Crystal; Symmetry; Case; Functional; Remark; CBM depth below vacuum [eV]
(010) AgBi2O3F surface; P21/m; 3.5 Å film; DFT (PBEsol); -; 2.59
(001) SrLa2SnO6 surface; P21/c; 12.0 Å film; DFT (r2SCAN); -; 2.75
(11-20) GaAl3P2As2 surface; P3m1; 9.8 Å film; r2SCAN+rVV10; -; 3.84
(010) CsNa2F3 surface; Immm; 4.6 Å film; DFT (PBEsol); -; 1.05
InSn2Te3; P-3m1; (11-20) surface, 8.8 Å film; hybrid DFT (HSE06); -; 4.16
(001) YAgSnTe3 surface; P21/m; 9.4 Å film; DFT-LDA; -; 4.44
(110) Ba2Se3 surface; I41md; 10.7 Å film; DFT (PBEsol); -; 3.74
(100) Zn2ZrF8 surface; C2/m; 9.4 Å film; DFT (r2SCAN); -; 2.99
(010) ordered Sc2S2.5Se0.5 surface; C2/m; 3.7 Å film; DFT (r2SCAN); -; 4.38
(10-10) Ga3N2P surface; P31m; 15.3 Å film; DFT (PBEsol); -; 4.56
(11-20) Ga3Al2P4Sb surface; R3m; 5.9 Å film; SCAN+rVV10; -; 4.96
(11-20) Ga3AlPAs3 surface; P3m1; 4.0 Å film; hybrid DFT (HSE06); -; 3.49
CaAg2GeS4; I222; (100) surface, 16.9 Å film; BEEF-vdW; -; 4.84
(100) ordered Cs0.2K0.8H surface; C2/m; 11.7 Å film; r2SCAN+SOC; -; 0.88
(100) MgPb4Se5 surface; C2/m; 12.2 Å film; optPBE-vdW; -; 3.58
SnSSe; -; substitutional Bi impurity at the S site in a sheet, 1 in 12; HSE12; doubtful; 5.23
(100) AgNbSe3 surface; Cmcm; 3.5 Å film; r2SCAN+SOC; -; 5.04
BaPo; Fm-3m; (110) surface, 7.5 Å film; sX-LDA; -; 3.02
KNa2VO4; I-42m; (100) surface, 11.5 Å film; r2SCAN+rVV10; -; 2.65
(010) Sr2ScBiO6 surface; P21/c; 11.6 Å film; hybrid DFT (HSE06); -; 4.08
(101) trirutile lithium hexafluorogermanate surface; -; 8.1 Å film; N12; -; 2.47
14H-plumbous iodide; -; nanosheet, 3 layers; r2SCAN+rVV10; -; 3.75
SnGe2; I41/amd; (001) surface, 9.0 Å film, hydrogen-capped; r2SCAN+SOC; -; 3.99
(100) SrInN surface; P4/nmm; 5.8 Å film; vdW-DF2; -; 3.17